r2SCAN+rVV10 run on Rb5InS4 (P21/m) finished: V/N = 33.3 Å^3/atom
r2SCAN run on SrRu2Ge2B (P4/mmm), 99Ru Mössbauer spectrum finished: Ru isomer shift relative to Ru metal = -0.42 mm/s, e²qQ for Ru = 0.40 mm/s, EFG V_zz (Ru) = 5.21 ×10²¹ V/m², electric field gradient asymmetry η at the ruthenium nucleus = 0.30
r2SCAN+U+rVV10 run on Na2SrMnBr6 (R3) finished: effective mass of electrons = 0.38 mₑ
HSE06 run on RbPbBi (Imm2) finished: calculated band gap including spin-orbit coupling = 0.00 eV
r2SCAN+rVV10 run on C15H11NO2 (P21) finished: heat of formation = -0.11 eV atom⁻¹
r2SCAN run on LaCm(PO4)2 (I-4m2) finished: heat of formation = -3.20 eV atom⁻¹
r2SCAN run on Pt3Ag7 (C2/m) finished: platinum 5d occupation number per atom = 9.3, E_F-referenced center of mass of the occupied Pt 5d partial DOS = -2.18 eV, silver 4d occupation number per atom = 9.8, E_F-referenced center of mass of the occupied Ag 4d partial DOS = -4.44 eV
r2SCAN run on NbMnGa2 (P4/mmm) finished: real part of the dielectric function at 633 nm = -1.3, ε_2 at 633 nm = 22
r2SCAN run on Mn2GaB2 (Cmmm) finished: colour parameter L* = 74, CIELAB a* = -3, b* (CIELAB color) = 3, chroma C* = 4
r2SCAN+rVV10 run on Ag5PTe4Br2 (Amm2) finished: shortest P–Te distance = 2.47 angstrom, shortest Ag–Br distance = 2.74 angstrom, shortest Ag–Te distance = 2.74 angstrom
r2SCAN run on NaZn4P3 (R-3m) finished: ab-plane hole mass = 0.39 mₑ, m_h* (∥ c) = 2.4 mₑ
r2SCAN+rVV10 run on CaGdCuTe3 (Cmcm) finished: calculated minimum direct energy gap = 1.03 eV, calculated band gap including spin-orbit coupling = 0.58 eV